{"formula": "monoclinic Cs₃TlIn₂O₆", "sg": "C2/m, #12", "xc": "DFT-r2SCAN", "electron effective mass [electron masses]": 0.33}